Simulation summary

Task: estimate the DFT (PBEsol) result for orthorhombic OSeV (Pmn2_1).
Answer: average volume per atom 14.5 Å3/atom

Task: estimate the PBEsol+D3(BJ) result for rhombohedral AlGaNP (R3m) (P = 5 GPa) (remark: without LO-TO splitting).
Answer: ω_max(Γ) 565 cm^-1